First-principles data

Formula & Symmetry & Theory & Result \\
\hline
Zr3IrPtAuZn3 & P-6, no. 174 & r2SCAN meta-GGA & bare intraband plasma frequency ħω_p 3.34 eV; minimum Drude plasma frequency over polarization directions 2.51 eV; ħω of the lowest plasmon 13.66 eV; solar energy absorption of an opaque layer 42 %; VLT (10 nm film) 17 %; width of the hyperbolic region 0.00 eV \\
Ca2ScPd2 & P4/mbm, no. 127 & r2SCAN meta-GGA & bare intraband plasma frequency ħω_p 2.86 eV; minimum Drude plasma frequency over polarization directions 2.73 eV; ħω of the lowest plasmon 10.05 eV; quasi-static Q_LSPR (−ε1/ε2) at 633 nm 0.40; solar energy absorption of an opaque layer 43 %; VLT (10 nm film) 35 % \\
NbV2Fe3 & P4/mmm & r2SCAN meta-GGA & bare intraband plasma frequency ħω_p 4.57 eV; minimum Drude plasma frequency over polarization directions 3.27 eV; ħω of the lowest plasmon 16.71 eV; quasi-static Q_LSPR (−ε1/ε2) at 633 nm 0.04; solar energy absorption of an opaque layer 39 %; VLT (10 nm film) 23 % \\
Zr2CuSi2 & C2/m, no. 12 & r2SCAN meta-GGA & bare intraband plasma frequency ħω_p 3.26 eV; minimum Drude plasma frequency over polarization directions 2.86 eV; ħω of the lowest plasmon 18.02 eV; solar energy absorption of an opaque layer 48 %; VLT (10 nm film) 24 %; width of the hyperbolic region 0.00 eV \\
Ba2SrZn3 & P4/mmm, no. 123 & r2SCAN meta-GGA & bare intraband plasma frequency ħω_p 4.49 eV; minimum Drude plasma frequency over polarization directions 4.07 eV; ħω of the lowest plasmon 8.71 eV; quasi-static Q_LSPR (−ε1/ε2) at 633 nm 0.50; solar energy absorption of an opaque layer 34 %; VLT (10 nm film) 37 % \\
Sr3Pd3Ga8 & C2/m, no. 12 & r2SCAN meta-GGA & bare intraband plasma frequency ħω_p 3.33 eV; minimum Drude plasma frequency over polarization directions 2.35 eV; ħω of the lowest plasmon 12.88 eV; quasi-static Q_LSPR (−ε1/ε2) at 633 nm 0.35; solar energy absorption of an opaque layer 36 %; VLT (10 nm film) 22 % \\
Pd2AuZn6 & P-62m, no. 189 & r2SCAN meta-GGA & bare intraband plasma frequency ħω_p 7.05 eV; minimum Drude plasma frequency over polarization directions 5.68 eV; ħω of the lowest plasmon 10.86 eV; quasi-static Q_LSPR (−ε1/ε2) at 633 nm 1.9; solar energy absorption of an opaque layer 24 %; VLT (10 nm film) 37 % \\
Sr2Pt2Sn & Immm, no. 71 & r2SCAN meta-GGA & bare intraband plasma frequency ħω_p 4.09 eV; minimum Drude plasma frequency over polarization directions 1.39 eV; ħω of the lowest plasmon 11.28 eV; quasi-static Q_LSPR (−ε1/ε2) at 633 nm 0.15; solar energy absorption of an opaque layer 45 %; VLT (10 nm film) 41 % \\